Ir3P2Y (C2/m) by DFT (r2SCAN) => 4d-projected local density of states at the Fermi level per eV per yttrium atom 0.18, 5d-projected local density of states at the Fermi level per eV per iridium atom 0.22, 3p-projected local density of states at the Fermi level per eV per phosphorus atom 0.10
LaMnRhSi2 (I-4m2) by DFT (r2SCAN) => 5d-projected local density of states at the Fermi level per eV per lanthanum atom 0.44, 4f-projected local density of states at the Fermi level per eV per lanthanum atom 0.061, 3d-projected local density of states at the Fermi level per eV per manganese atom 0.46, 4d-projected local density of states at the Fermi level per eV per rhodium atom 0.47, 3p-projected local density of states at the Fermi level per eV per silicon atom 0.23
CrGa6La2 (Fm-3m) by DFT (r2SCAN) => 5d-projected local density of states at the Fermi level per eV per lanthanum atom 0.57, 4f-projected local density of states at the Fermi level per eV per lanthanum atom 0.075, 3d-projected local density of states at the Fermi level per eV per chromium atom 0.61, 4s-projected local density of states at the Fermi level per eV per gallium atom 0.017, 4p-projected local density of states at the Fermi level per eV per gallium atom 0.23
BaIn5Pd (P4/mmm) by DFT (r2SCAN) => 5d-projected local density of states at the Fermi level per eV per barium atom 0.43, 4d-projected local density of states at the Fermi level per eV per palladium atom 0.17, 5s-projected local density of states at the Fermi level per eV per indium atom 0.071, 5p-projected local density of states at the Fermi level per eV per indium atom 0.33
Lu3Pd4 (R-3) by DFT (r2SCAN) => 5d-projected local density of states at the Fermi level per eV per lutetium atom 0.45, 4f-projected local density of states at the Fermi level per eV per lutetium atom 0.001, 4d-projected local density of states at the Fermi level per eV per palladium atom 0.092
CaTaRh (P4/nmm) by DFT (r2SCAN) => 3d-projected local density of states at the Fermi level per eV per calcium atom 0.33, 5d-projected local density of states at the Fermi level per eV per tantalum atom 0.70, 4d-projected local density of states at the Fermi level per eV per rhodium atom 0.21
Y2ZrAg (P4/mmm) by DFT (r2SCAN) => 4d-projected local density of states at the Fermi level per eV per yttrium atom 0.77, 4d-projected local density of states at the Fermi level per eV per zirconium atom 1.02, 4d-projected local density of states at the Fermi level per eV per silver atom 0.034
CaZn2Ge2 (I4/mmm) by DFT (r2SCAN) => 3d-projected local density of states at the Fermi level per eV per calcium atom 0.20, 3d-projected local density of states at the Fermi level per eV per zinc atom 0.009, 4s-projected local density of states at the Fermi level per eV per germanium atom 0.051, 4p-projected local density of states at the Fermi level per eV per germanium atom 0.20
CsNiPaTe3 (P2_1/m) by r2SCAN+rVV10 => 3d-projected local density of states at the Fermi level per eV per nickel atom 0.21, 6d-projected local density of states at the Fermi level per eV per protactinium atom 0.24, 5f-projected local density of states at the Fermi level per eV per protactinium atom 1.36, 5s-projected local density of states at the Fermi level per eV per tellurium atom 0.002, 5p-projected local density of states at the Fermi level per eV per tellurium atom 0.057
La2Pt4Ga3Bi (P-4m2) by DFT (r2SCAN) => 5d-projected local density of states at the Fermi level per eV per lanthanum atom 0.69, 4f-projected local density of states at the Fermi level per eV per lanthanum atom 0.076, 5d-projected local density of states at the Fermi level per eV per platinum atom 0.30, 4s-projected local density of states at the Fermi level per eV per gallium atom 0.079, 4p-projected local density of states at the Fermi level per eV per gallium atom 0.44, 6s-projected local density of states at the Fermi level per eV per bismuth atom 0.046
C2SbTeZr4 (P-6m2) by DFT (r2SCAN) => 4d-projected local density of states at the Fermi level per eV per zirconium atom 0.46, 2p-projected local density of states at the Fermi level per eV per carbon atom 0.085, 5s-projected local density of states at the Fermi level per eV per antimony atom 0.014, 5p-projected local density of states at the Fermi level per eV per antimony atom 0.85, 5s-projected local density of states at the Fermi level per eV per tellurium atom 0.008, 5p-projected local density of states at the Fermi level per eV per tellurium atom 0.073
Fe2TiZn (P4/mmm) by DFT (r2SCAN) => 3d-projected local density of states at the Fermi level per eV per titanium atom 0.59, 3d-projected local density of states at the Fermi level per eV per iron atom 0.56, 3d-projected local density of states at the Fermi level per eV per zinc atom 0.020
CaInPt2Si (P4/nmm) by DFT (r2SCAN) => 3d-projected local density of states at the Fermi level per eV per calcium atom 0.41, 5d-projected local density of states at the Fermi level per eV per platinum atom 0.32, 5s-projected local density of states at the Fermi level per eV per indium atom 0.061, 5p-projected local density of states at the Fermi level per eV per indium atom 0.62, 3p-projected local density of states at the Fermi level per eV per silicon atom 0.44
La2PZn (Cmcm) by r2SCAN+rVV10 => 5d-projected local density of states at the Fermi level per eV per lanthanum atom 1.04, 4f-projected local density of states at the Fermi level per eV per lanthanum atom 0.080, 3d-projected local density of states at the Fermi level per eV per zinc atom 0.013, 3p-projected local density of states at the Fermi level per eV per phosphorus atom 0.097
ScRh3Si2 (Imma) by DFT (r2SCAN) => 3d-projected local density of states at the Fermi level per eV per scandium atom 0.34, 4d-projected local density of states at the Fermi level per eV per rhodium atom 0.13, 3p-projected local density of states at the Fermi level per eV per silicon atom 0.10
Al4Ba2PdSi3 (P-4m2) by DFT (r2SCAN) => 5d-projected local density of states at the Fermi level per eV per barium atom 0.37, 4d-projected local density of states at the Fermi level per eV per palladium atom 0.13, 3p-projected local density of states at the Fermi level per eV per aluminum atom 0.20, 3p-projected local density of states at the Fermi level per eV per silicon atom 0.12